rev-vdW-DF2 predicts that Ru(dmpd)2 adsorbed on Ru(0001) precovered with 10.1 H per nm² (1.59 nm² cell, dmpd: 2,4-dimethylpentadienyl) (remark: the search may have missed a lower arrangement of the layer) has a shortest C–Ru bond length between adsorbate and surface of 2.21 Å, a max. C-C bond length (adsorbate) of 1.52 Å and a longest intra-adsorbate Ru-C bond length of 2.21 Å.